First-principles data

* Th-Mn-Co compound ThMn2Co3 [P6/mmm], (20-21) facet: r2SCAN E_vac − EF 3.62 eV
* Sc-Mg compound ScMg3 [Pm-3m], (110) facet: r2SCAN E_vac − EF 3.65 eV
* Nd2SiS(105) slab [I41/amd]: r2SCAN+rVV10 E_vac − EF 3.38 eV
* ordered Sr0.5Ca0.5Al2(110) slab [F-43m]: r2SCAN E_vac − EF 3.59 eV
* AlB2-type BaGa2 [P6/mmm], (10-12) surface: r2SCAN E_vac − EF 2.45 eV
* Sr-Pd-Al compound SrPd2Al [Pnma], (101) facet: r2SCAN E_vac − EF 2.43 eV
* yttrium iridium oxide (Y3IrO) [Cmcm], (132) facet: r2SCAN E_vac − EF 2.95 eV
* sodium ytterbium sulfide (NaYbS2) [R-3m], (10-14) facet: r2SCAN+rVV10 E_vac − EF 5.20 eV
* MgNi6Si4 [R-3m], (10-14) surface, no spin: r2SCAN E_vac − EF 4.39 eV
* Y3Al [Pm-3m], (110) surface: r2SCAN E_vac − EF 2.72 eV
* Mg-Nb-Rh compound Mg5NbRh6 [Cmmm], (132) facet: r2SCAN E_vac − EF 4.26 eV
* ordered Cs0.75K0.25(11-20) slab [P63/mmc]: r2SCAN+rVV10 E_vac − EF 1.99 eV
* lutetium bismuth oxide (Lu2BiO2) [I4/mmm], (105) facet: r2SCAN E_vac − EF 3.91 eV
* ZrGeSi(021) slab [Cmcm]: r2SCAN E_vac − EF 4.76 eV
* zirconium nitride (Zr5N2) [C2/c], (21-1) facet: r2SCAN E_vac − EF 3.10 eV
* Mg3Cu3Ga8 [Immm], (001) surface: r2SCAN E_vac − EF 4.00 eV
* thorium ruthenium silicide (ThRu3Si2) [P6/mmm], (11-21) facet: r2SCAN E_vac − EF 4.38 eV
* palladium indium antimonide (Pd8InSb2) [C2/m], (112) facet: r2SCAN E_vac − EF 4.75 eV
* epsilon-Cu3Sn(130) slab [Cmcm]: r2SCAN E_vac − EF 4.52 eV
* W-Ir compound WIr2 [Immm], (001) facet: r2SCAN E_vac − EF 4.86 eV
* Heusler Ni2NbSn(331) slab, no spin: r2SCAN E_vac − EF 4.60 eV
* La-Ni-Al compound LaNi2Al3 [P6/mmm], (11-20) facet, no spin: r2SCAN E_vac − EF 3.83 eV
* zirconium copper silicide (ZrCu6Si2) [P4/mmm], (102) facet: r2SCAN E_vac − EF 4.31 eV
* η′-Cu6Sn5(510) slab: r2SCAN E_vac − EF 4.53 eV
* Ba-Ag-Sn compound BaAg2Sn2 [I4/mmm], (103) facet: r2SCAN E_vac − EF 3.62 eV
* palladium copper germanide (Pd4Cu3Ge) [I4/mmm], (103) facet: r2SCAN E_vac − EF 4.51 eV
* ThSc2Fe9 [R-3m], (10-11) surface: r2SCAN E_vac − EF 3.23 eV
* Ba-Ag-In-Sn compound BaAgInSn2 [I-4m2], (112) facet: r2SCAN+rVV10 E_vac − EF 3.98 eV
* lanthanum nitride (La5N4) [Immm], (011) facet: r2SCAN E_vac − EF 2.38 eV
* Ag-Al compound Ag4Al7 [C2/m], (80-1) facet: r2SCAN E_vac − EF 4.24 eV
* Sr-Mg-Al compound SrMg6Al2 [R-3m], (0001) facet: r2SCAN+rVV10 E_vac − EF 4.03 eV
* CrTaSe5 [P21/m], (101) surface: r2SCAN+rVV10 E_vac − EF 5.19 eV